Simulation summary

Calculations on Hg2Zn3SSe4 (R3m) with r2SCAN+SOC yield a mean atomic volume of 25 Å³/atom.